Simulation summary

According to r2SCAN on HSE06 geometries, a calcium-on-hafnium substitution (CaHf) in baddeleyite-type HfO2 (charge -1, spin 1/2, about C1 symmetry, nucleus: Hf with 7 O at 2.05 to 2.24 Å, 3.84 Å from the atom with the most spin) (remark: this charge is never the stable one) has a net spin on the atom (in its Voronoi cell) of -0.001 electrons.